Task: estimate the HSE06 result for vanadium at the Se position (site 2 of 2) in 3R-GaSe (1-in-14 replacement) (remark: doubtful: it includes the strain energy of another functional's geometry).
Answer: substitutional energy 3.53 eV

Q: What does HSE06 give for Cs2PbF2Cl2(100) in I4/mmm (d_slab = 7.3 Å)?
A: The calculated direct band gap is 4.736 eV.

Q: What does rev-vdW-DF2 give for Sr2PtH6(110) in Cmce (d_slab = 10.2 Å)?
A: The E_vac − E_VBM is 4.17 eV.

Q: What does mBEEF give for Cl at the P position in Y6SbP2Se3 in P-1 (1-in-6 replacement) (remark: doubtful: it includes the strain energy of another functional's geometry)?
A: The substitutional energy is 1.27 eV.

Task: estimate the TASK result for a free-standing 2D crystal of AlB2N3.
Answer: E_vac − E_VBM 5.55 eV

Q: What does TM give for In at the Ti position in Rb2Cu2TiS4 in P42/mcm (1-in-4 replacement) (remark: doubtful: the moment doesn't fit the electron count, so bands are partly filled on this k-mesh)?
A: The total spin magnetic moment of the cell is 0.576 μB and the maximum local spin moment is 0.065 μB.

Task: estimate the HSE06 result for Cu2CdGeS3Te(010) in Cm (d_slab = 15.8 Å).
Answer: calculated direct band gap 1.892 eV

Task: estimate the LDA result for Zn at the Al position (next to 5 Al, 8 Cu and 1 Zr) in ZrCu7Al5 in Cm (1-in-10 replacement).
Answer: DOS within ~0.4 eV of EF 0.315 states/eV per atom